First-principles data

Sb4AlN3As2 (Cm) by DFT-PBEsol => volume 20.2 Å³/atom
orthorhombic Ti2WSn (Cmcm, #63), +0.75% shear strain between [010] and [001] by PET-OMat-S (machine-learned potential) => energy relative to the unstrained cell 0.166 meV/atom, shear stress 0.408 GPa
Ti2PtAl3 (R-3m) by DFT-r2SCAN => density of states within about 0.2 eV of the Fermi level 0.856 states/eV per atom
MgY3Sn2 (P4/mmm) by vdW-DF2 => density of states within about 0.2 eV of the Fermi level 0.735 states/eV per atom
monoclinic TiVO4 (C2/m, #12) by DFT-HSE06 => largest spin moment on one atom 1.000 μB
orthorhombic BaPdS2O (Cmcm, #63) by MACE-MPA-0 (machine-learned potential) => energy of formation -1.14 eV/atom
tetragonal FeIrPt6 (I4/mmm, #139), +1% biaxial strain in the (001) plane by DFT-PBEsol => volume 14.7 Å³/atom
hexagonal titanium diselenide (P63mc, #186), at 4 GPa by GAM => density of states within about 0.2 eV of the Fermi level 0.357 states/eV per atom
trigonal LiAgVF6 (P312, #149) by vdW-DF-cx => net moment 0.11 μB/atom
tetragonal Fr2NaLiSe2 (P-4m2, #115), -1.5% uniaxial strain along [100] by DFT-r2SCAN => volume 32.6 Å³/atom
V3CP (Cmcm), -1% biaxial strain in the (001) plane by PET-OMat-S (machine-learned potential) => energy relative to the unstrained cell 2.798 meV/atom, mean in-plane stress, positive in tension -4.003 GPa
MgSnBi2 (P4/mmm) by DFT-HSE06 (remark: doubtful: it includes the strain energy of another functional's geometry) => energy of formation 0.04 eV/atom